Calculated properties

formula	method	remark	result
Zr12.9Al12.5Hf7.4Ba4O63.2 glass	r2SCAN with HSE06's shift	a learned potential made the glass	theoretical Tauc gap 5.34 eV; real part of the refractive index at 633 nm 1.951
amorphous Ge36Sn14S31Te19	r2SCAN with HSE06's shift	a learned potential made the glass; this method failed a lab check: Tauc gap, between like materials	theoretical Tauc gap 0.764 eV
Zr27.4Y10.1O47.5N15 glass	r2SCAN with HSE06's shift	a learned potential made the glass	theoretical Tauc gap 3.50 eV; real part of the refractive index at 633 nm 2.308
Al27.7Si10.2O62 glass	r2SCAN with HSE06's shift	a learned potential made the glass	theoretical Tauc gap 5.89 eV; real part of the refractive index at 633 nm 1.625
amorphous Al67Ti26Si7 oxide	r2SCAN with HSE06's shift	a learned potential made the glass	theoretical Tauc gap 4.43 eV; real part of the refractive index at 633 nm 1.864
amorphous Al50Hf50 oxynitride with 35% N	r2SCAN with HSE06's shift	a learned potential made the glass	theoretical Tauc gap 3.88 eV; real part of the refractive index at 633 nm 2.142
amorphous Si81B12Al7 oxynitride with 23% N	r2SCAN with HSE06's shift	a learned potential made the glass	theoretical Tauc gap 5.88 eV; real part of the refractive index at 633 nm 1.586
amorphous Hf42Al22La19Zr17 oxide	r2SCAN with HSE06's shift	a learned potential made the glass	theoretical Tauc gap 5.42 eV; real part of the refractive index at 633 nm 2.036
germanium-silicon-selenium-sulfur glass (15 at.% Ge, 24 at.% Si, 51 at.% Se and 10 at.% S)	r2SCAN with HSE06's shift	a learned potential made the glass; this method failed a lab check: Tauc gap, between like materials	theoretical Tauc gap 1.98 eV
amorphous La73Hf27 oxide	r2SCAN with HSE06's shift	a learned potential made the glass	theoretical Tauc gap 5.10 eV; real part of the refractive index at 633 nm 2.069
a-Al0.68Mg0.22Si0.1Ox	r2SCAN with HSE06's shift	a learned potential made the glass	theoretical Tauc gap 5.36 eV; real part of the refractive index at 633 nm 1.655
amorphous Sn50Si30Hf14In6 oxide	r2SCAN with HSE06's shift	a learned potential made the glass	theoretical Tauc gap 3.39 eV; real part of the refractive index at 633 nm 1.861
germanium-antimony-tellurium-selenium glass (14 at.% Ge, 23 at.% Sb, 56 at.% Te and 7 at.% Se)	r2SCAN with HSE06's shift	a learned potential made the glass; this method failed a lab check: Tauc gap, between like materials	theoretical Tauc gap 0.672 eV
Al15.8Hf12.2Zr4.3Si3.6O64 glass	r2SCAN with HSE06's shift	a learned potential made the glass	theoretical Tauc gap 5.67 eV; real part of the refractive index at 633 nm 1.879
amorphous Al94Si6 oxide	r2SCAN with HSE06's shift	a learned potential made the glass	theoretical Tauc gap 5.62 eV; real part of the refractive index at 633 nm 1.676
amorphous Ge17Se74Te9	r2SCAN with HSE06's shift	a learned potential made the glass; this method failed a lab check: Tauc gap, between like materials	theoretical Tauc gap 1.43 eV
amorphous Ge40As26Se34	r2SCAN with HSE06's shift	a learned potential made the glass; this method failed a lab check: Tauc gap, between like materials	theoretical Tauc gap 0.718 eV
Al28.8Mg10.8B7.5O28N24.8 glass	r2SCAN with HSE06's shift	a learned potential made the glass	theoretical Tauc gap 4.33 eV; real part of the refractive index at 633 nm 1.845
Si25.6La7.6Zr5O40.2N21.6 glass	r2SCAN with HSE06's shift	a learned potential made the glass	theoretical Tauc gap 4.08 eV; real part of the refractive index at 633 nm 1.929
Hf23.1Zr5.8Al3.4Si1.7O66.1 glass	r2SCAN with HSE06's shift	a learned potential made the glass	theoretical Tauc gap 5.32 eV; real part of the refractive index at 633 nm 2.078
amorphous Al87Zr13 oxide	r2SCAN with HSE06's shift	a learned potential made the glass	theoretical Tauc gap 5.58 eV; real part of the refractive index at 633 nm 1.767
Hf21.6Zr8.7Si4.5O56N9.1 glass	r2SCAN with HSE06's shift	a learned potential made the glass	theoretical Tauc gap 4.08 eV; real part of the refractive index at 633 nm 2.159
Si18.5Al15.6B2.2O63.7 glass	r2SCAN with HSE06's shift	a learned potential made the glass	theoretical Tauc gap 6.41 eV; real part of the refractive index at 633 nm 1.528
Hf29.6Zr4.4O62N4 glass	r2SCAN with HSE06's shift	a learned potential made the glass	theoretical Tauc gap 4.60 eV; real part of the refractive index at 633 nm 2.150